Calculated properties

Calculations on ordered In0.75Ga0.25P (I-42m) with r²SCAN+rVV10 yield a density of 4.65 g/cm³, an energy above competing phases of 11 meV/atom and a cohesive energy of 3.53 eV/atom.